When Sc7N (P63/mmc) is calculated with DFT (r2SCAN), the volumetric mass density is 3.18 g/cm3, the E_hull (compound itself excluded from the hull) is 11 meV/atom, the atomization energy per atom is 4.66 eV/atom and the total density of states (TDOS) at E_F is 0.65 per eV per atom.
We ran DFT (r2SCAN) on the (203) facet of Fe5 Ga1 Mn2 N8 (Cmm2) and found that its surface formation energy is 1.72 J/m^2.
When Sr2HfZn (Cmcm) is calculated with DFT (r2SCAN) (remark: the magnetic order is undecided), the magnetic moment per atom is 0.07 μB per atom.
We ran r²SCAN+rVV10 on In1 Sc1 Se3 (P-3m1) and found that its average volume per atom is 27.1 Å^3/atom.